elementary step *SiH₂N(C(CH₃)(NCH(CH₃)₂))(CH(CH₃)₂) → *iPr-amd + *SiH₂ on δ-Ni₂Si(100) (Ni-terminated, axes b < a < c), iPr-amd: N,N'-diisopropylacetamidinate; r²SCAN+rVV10//rev-vdW-DF2 (remark: the same calculation in rev-vdW-DF2 missed its lab check); activation barrier from the adsorbed reactant: 0.66 eV
reaction cyclo[C(CH3)(SiH3)CHCHCHCH]* → (MeCp)* + SiH3* on Sc/Si-terminated ScSi(010) (axes c < a < b); rev-vdW-DF2 (remark: this method missed its lab check; the program warned about an electronic state; it probably has a faster way to split); activation barrier from the adsorbed reactant: 0.44 eV; energy of the transition state relative to the gas-phase reactant: -1.67 eV